scalar-relativistic MP2 predicts that the isolated neutral Ar–Sc diatomic system (lowest state found, E(AB) − E(A) − E(B)) (remark: not checked against measurements) has an energy relative to the separated atoms at R = 1.8 Å of 5.354 eV, an energy relative to the separated atoms at R = 2 Å of 2.628 eV, an energy relative to the separated atoms at R = 2.2 Å of 1.347 eV, an energy relative to the separated atoms at R = 2.4 Å of 0.755 eV, an energy relative to the separated atoms at R = 2.6 Å of 0.468 eV and an energy relative to the separated atoms at R = 2.8 Å of 0.307 eV. hybrid DFT (HSE06) gives F substituting for Se in free-standing monolayer GaSe (remark: not checked against measurements) an E<sub>f</sub>(q = 0), F<sub>2</sub> gas and solid Se references of -0.64 eV. scalar-relativistic ωB97M-V gives the isolated neutral Ru–W diatomic system (lowest state found, E(AB) − E(A) − E(B)) (remark: not checked against measurements) an energy relative to the separated atoms at R = 0.35 Å of 10808.7 eV, an energy relative to the separated atoms at R = 0.4 Å of 7393.4 eV, an energy relative to the separated atoms at R = 0.45 Å of 5141.0 eV, an energy relative to the separated atoms at R = 0.5 Å of 3615.8 eV, an energy relative to the separated atoms at R = 0.6 Å of 1925.6 eV and an energy relative to the separated atoms at R = 0.7 Å of 1095.9 eV. rev-vdW-DF2 predicts that V grown pseudomorphically on Ta(100) (remark: the same calculation in r2SCAN+rVV10 missed its lab check on wetting) has an energy per atom to add ML 1, referenced to strain-free bulk metal (negative if wetting) of 0.04 eV, a per-atom energy of added monolayer 2 with the unstrained bulk metal as zero of 0.17 eV, a per-atom energy of added monolayer 3 with the unstrained bulk metal as zero of 0.14 eV, an excess surface energy of the monolayer-covered substrate over the bare substrate, bulk-metal reference of 0.06 J m⁻² and an overlayer-to-subsurface energy difference per atom, E<sub>sub</sub> − E<sub>surf</sub>, for the first ML capped by one substrate layer of -0.01 eV. TASK on r²SCAN geometries predicts that hexagonal SiC (4H, P6₃mc) with 1.0×10²¹ As atoms/cm³ occupying 2.08% of the Si positions (neutral dopant in a periodic supercell, quasi-cubic site with 4 C neighbors, undoped r2SCAN lattice parameters, 3m site symmetry, without SOC) (remark: the same calculation in HSE06 missed its lab check; another form is close in energy, and other methods may prefer it) has an E<sub>F</sub> − E<sub>V</sub> of 3.269 eV, a m*<sub>opt</sub> (electrons) of 0.450 mₑ and a bare plasma energy of 1.76 eV. r²SCAN + Boltzmann transport with a constant mean free path gives YPd2Si2 in I4/mmm (r2SCAN structure) (remark: this method missed its lab check; the bands' parts of the mean Hall coefficient nearly cancel, so unequal scattering could change even its sign) an apparent Hall density at T = 295 K based on the magnitude of the average R<sub>H</sub> of 11.9 ×10²² cm⁻³ and a Hall mobility μ<sub>H</sub> at 295 K per nanometer of mean free path of 0.465 cm² V⁻¹ s⁻¹. r²SCAN with HSE06 band edges gives a strontium atom occupying a gallium lattice site (Sr<sub>Ga</sub>) in GaAs (using elemental reference phases for the atomic chemical potentials) (remark: not converged with the cell's size; not checked against measurements) an E<sub>form</sub> (E<sub>F</sub> at midgap) of 1.10 eV and an energetically most favorable charge state, Fermi level halfway between VBM and CBM of -1 e. r²SCAN+rVV10//rev-vdW-DF2 predicts that *CHCHCCHCHC + *O → *CCHCHCCHC + *OH on Ru(10-11) (remark: not checked against measurements) has a ΔE of reaction with adsorbates at infinite separation of -0.01 eV. LDA on rescaled PBEsol geometries gives the [1-10] step on the (110) surface of MoSi<sub>2</sub> (C11b structure, unreconstructed, one layer high, from the vicinal (1 1 -1) surface with terraces 7.8 Å wide, second lowest-energy edge termination in PBEsol at midway chemical potentials, whose least coordinated atom is Si with 5 neighbours, stoichiometric) (remark: such dipoles came out smaller than the few measured ones) a step-induced dipole moment μ per edge repeat (μ > 0 lowers the work function) of -0.248 D. optB88-vdW//rev-vdW-DF2 gives transfer of one H atom from adsorbed cyclo[CCHCHCHCHCH] to the surface, giving cyclo[CCCHCHCHCH]*, on the aluminum-terminated (100) facet of RuAl (remark: the same calculation in rev-vdW-DF2 missed its lab check) a forward activation barrier from the adsorbed reactant of 1.32 eV. scalar-relativistic r²SCAN gives the isolated neutral Li–Tl diatomic system (spin-polarized (unrestricted), lowest state found) a mean-square total spin ⟨S²⟩ at a distance of 0.125 Å of 2.01, a mean-square total spin ⟨S²⟩ at a distance of 0.15 Å of 2.01, a mean-square total spin ⟨S²⟩ at a distance of 0.2 Å of 2.01, a mean-square total spin ⟨S²⟩ at a distance of 0.25 Å of 2.01, a mean-square total spin ⟨S²⟩ at a distance of 0.3 Å of 2.01 and a mean-square total spin ⟨S²⟩ at a distance of 0.35 Å of 2.01. RPBE-D3//r²SCAN+rVV10 gives HfCl<sub>4</sub>/hydroxylated bixbyite Y<sub>2</sub>O<sub>3</sub>(111), bridging OH density 3.1 nm⁻² (coverage 0.52 per nm², reacted: split into HfCl3 (on O and Y) and Cl (on Y), 1 Hf-Cl bond opened) (remark: not checked against measurements; other products may be lower) a reaction energy for chemisorption from the gas, with reaction at the surface (negative = exothermic) of -4.31 eV. RPBE on r²SCAN geometries gives Co on B's site in TiB2 in P6/mmm (rich limits set by the pure elements or spontaneous vacancies, ignoring other compounds) (remark: not checked against measurements; may not be converged with the cell's size) a Co impurity formation energy in the Ti-rich limit, referenced to bulk Co of 2.12 eV and a Co impurity formation energy in the B-rich limit, referenced to bulk Co of 3.68 eV. ωB97M-V//ωB97X-D3(BJ) predicts that OAc⁻ formation from gaseous Zn(OAc)<sub>2</sub> by electron-induced ion-pair dissociation, leaving Zn(OAc)⁺ (remark: not checked against measurements) has a thermodynamic energy threshold E<sub>thr</sub> at 0 K of 9.23 eV. r²SCAN-D4/SMD//B3LYP-D4 with no outer waters gives [Y(H<sub>2</sub>O)<sub>8</sub>]³⁺(aq) + C<sub>3</sub>H<sub>2</sub>O<sub>4</sub>²⁻(aq) ⇌ [Y(C<sub>3</sub>H<sub>2</sub>O<sub>4</sub>)(H<sub>2</sub>O)<sub>5</sub>]⁺(aq) + 3 H<sub>2</sub>O (ligand, in any protonation state: malonate) (remark: the same calculation in ωB97M-V/SMD missed its lab check; the method's mean absolute error on like measurements is 8.8 log units) a decadic logarithm of the complexation constant at 25 °C of 14.6. scalar-relativistic ωB97M-V predicts that the isolated neutral F–Al diatomic system (lowest state found, E(AB) − E(A) − E(B)) (remark: not checked against measurements) has an energy relative to the separated atoms at R = 0.8 Å of 76.21 eV, an energy relative to the separated atoms at R = 0.9 Å of 41.39 eV, an energy relative to the separated atoms at R = 1 Å of 20.21 eV, an energy relative to the separated atoms at R = 1.1 Å of 7.782 eV, an energy relative to the separated atoms at R = 1.2 Å of 0.630 eV and an energy relative to the separated atoms at R = 1.3 Å of -3.387 eV. LAK on r²SCAN geometries gives an In atom (bonded to 4 O; to 5 O without the defect; 3.65 Å from the defect) at an O vacancy holding one H (charge +1; as H on metal; the missing O was bonded to 3 In and 1 Ga; nearest metals Ga at 1.7 Å, In at 2.2 Å, In at 2.5 Å, Ga at 3.3 Å and In at 3.4 Å) in amorphous In-Ga-O with In:Ga = 3:1 (remark: such values missed their lab check, which had only other elements; a learned potential made the glass) a ¹¹⁵In nuclear quadrupole coupling constant (C_Q) of -292 MHz. LAK predicts that interstitial Cl in a stack of amorphous SiO2 between Ru(0001) electrodes with 1.1 more O per nm² (1.9 Å from the electrode's outer plane at interface 1, 10.5×10¹³ per cm²) (remark: one site in one model) has an electron transfer to the electrode from the defect (QTAIM/Bader), number of electrons of -0.53 and a charge state of the Cl atom by Bader charge partitioning of -0.52 e. a mean-field microkinetic model on optB88-vdW//rev-vdW-DF2 (worse than guessing on published processes) gives thermal ALD of cobalt films on Co(0001) from Co(CO)<sub>3</sub>(NO), with H<sub>2</sub> as the second reactant (doses: 10 Pa for 2 s then 100 Pa for 10 s, with 5 s purges) (remark: this model missed its lab check; the model has no sink for the precursor's carbon, so any that stays limits growth; unlimited, CVD-like growth from an endless supply of gas, with solid CoN (which is unstable to its elements at 300 °C, and so stands for an impure film) favoured) a net Co growth per cycle at 200 °C of 0.39 atoms/nm² and a net Co growth per cycle at 300 °C of 50 atoms/nm². RPBE//rev-vdW-DF2 predicts that Cp adsorbed on Rh(111) (remark: the same calculation in rev-vdW-DF2 missed its lab check) has a formation energy referenced to gas-phase CH<sub>4</sub> and H<sub>2</sub> of 5.55 eV. B3LYP-D4/C-PCM gives TS2 (Si(OH)<sub>3</sub>-OSiF<sub>3</sub> + HF, Si–O cleavage, SiO<sub>2</sub> cluster model, aq.) (3 further explicit waters, etchant at 1 mol/L, associative path; at this point: Si-O breaks and H transfer) a Si–O_LG distance (LG: leaving group) of 2.295 Å and an imaginary frequency magnitude of 146 1/cm. DFT (PBEsol) gives Al,F-codoped polar orthorhombic ZrO<sub>2</sub> (Pca2₁) with Al on 6.25% of cation sites and F on 3.12% of anion sites (0 GPa, Zr<sub>30</sub>Al<sub>2</sub>O<sub>62</sub>F<sub>2</sub> quasirandom supercell, single configuration) an orientationally averaged static dielectric constant, clamped cell of 26.7, a static relative permittivity ε<sub>r</sub> along the long axis a at constant strain of 22.7, an ε<sub>b</sub> at fixed strain (static) of 28.5 and a static k value along the polar c axis at fixed strain of 29.0. transition-state theory on HSE06-D3(BJ)//r²SCAN+rVV10 gives MoCl5 adsorbed on a full inhibitor layer of butyl(dimethylamino)dimethylsilane (bound by SiMe2(nBu)(NMe2) + H* → SiC6H15* + C2H7N; 2.1 per nm²) on OH-terminated amorphous SiO<sub>2</sub> (4.1 OH nm⁻²) (lateral cell area 1.45 nm², under 10 Pa of gas) (remark: not checked against measurements; one patch of a glass that a learned potential made; the slab has a lower form; with estimated vibrations) a log10 of the equilibrium site occupancy (fraction of sites) by the intact molecule at 400 °C, neglecting reactions of -7.4. DFT (r2SCAN) gives a freestanding 0.24 nm thick membrane with (111) surface orientation, made of Al<sub>3</sub>Sc in Pm-3m (1 monolayer) (remark: not checked against measurements) an excess energy with respect to bulk at 0 K of 1.136 eV atom⁻¹ and an excess energy normalized by the nominal surface area at 0 K of 1.26 J m⁻².